Within r2SCAN+rVV10 on rescaled r2SCAN geometries, the bound Ar–vacancy pair, with the vacancy on the Si site, in Mo3Si (trimolybdenum silicide) (#223) (Ar next to 12 Mo) (remark: not checked against measurements; the small cell strains the interstitial, raising its energy) is found to have a binding energy of interstitial argon to the vacancy excluding ZPE (positive for attraction) of 6.88 eV and an energy released when the vacancy captures an interstitial Ar atom (positive if exothermic, with r²SCAN zero-point correction) of 6.93 eV.

Within RPBE on rescaled r2SCAN geometries, the bound Ar–vacancy pair, with the vacancy on the Al site, in OsAl (#221) (Ar next to 7 Al and 4 Os, one Os atom moved from its own site to a site of Al) (remark: not checked against measurements; the small cell strains the interstitial, raising its energy; the lone vacancy reconstructs, with one Os atom moved from its own site to a site of Al) is found to have a binding energy of interstitial argon to the vacancy excluding ZPE (positive for attraction) of 5.95 eV and an energy released when the vacancy captures an interstitial Ar atom (positive if exothermic, with r²SCAN zero-point correction) of 5.96 eV.

Within r2SCAN+rVV10 on rescaled r2SCAN geometries, Ar trapped at a vacancy of Ru in Ru2Al3 (I4/mmm) (Ar next to 9 Al and 5 Ru) (remark: not checked against measurements; the small cell strains the interstitial, raising its energy) is found to have a binding energy of interstitial argon to the vacancy excluding ZPE (positive for attraction) of 5.04 eV and an energy released when the vacancy captures an interstitial Ar atom (positive if exothermic, with r²SCAN zero-point correction) of 5.06 eV.

The bound Ar–vacancy pair, with the vacancy on the N site, in WN (tungsten mononitride) (#221) (Ar next to 4 W and 8 N) was studied in r²SCAN (remark: not checked against measurements; the lowest interstitial has a host atom off its site, which may take a high barrier to reach; in the undisturbed crystal it would dissolve less, bind to vacancies much more strongly and perhaps move faster; the small cell strains the interstitial, raising its energy), where its binding energy of interstitial argon to the vacancy excluding ZPE (positive for attraction) equals 3.58 eV and its interstitial Ar–vacancy binding energy including zero-point energy (positive = attractive) equals 3.58 eV.

The bound Ar–vacancy pair, with the vacancy on the Si site, in CoSi2 (cobalt disilicide) (#225) (Ar next to 4 Co and 6 Si) was studied in RPBE on rescaled r2SCAN geometries (remark: not checked against measurements), where its binding energy of interstitial argon to the vacancy excluding ZPE (positive for attraction) equals 2.00 eV and its energy released when the vacancy captures an interstitial Ar atom (positive if exothermic, with r²SCAN zero-point correction) equals 2.00 eV.

Ar trapped at a vacancy of Al in ScAl (Pm-3m) (Ar next to 8 Sc and 1 Al) was studied in PBEsol on rescaled r2SCAN geometries (remark: not checked against measurements), where its binding energy of interstitial argon to the vacancy excluding ZPE (positive for attraction) equals 3.27 eV and its energy released when the vacancy captures an interstitial Ar atom (positive if exothermic, with r²SCAN zero-point correction) equals 3.29 eV.